Simulation summary

1. W3Cr5 (P4/mmm): MACE-MPA-0 (machine-learned potential) (remark: without LO-TO splitting) top optical phonon 301 cm⁻¹
2. strontium zincate (Pnma), pressure: 12 GPa: hybrid DFT (HSE06) (remark: without LO-TO splitting) top optical phonon 638 cm⁻¹
3. W5Ag (Cmmm), +2% biaxial strain in the (001) plane: MACE-MPA-0 (machine-learned potential) (remark: without LO-TO splitting) top optical phonon 157 cm⁻¹
4. YAgO2 (C2/m): MACE-MPA-0 (machine-learned potential) (remark: without LO-TO splitting) top optical phonon 542 cm⁻¹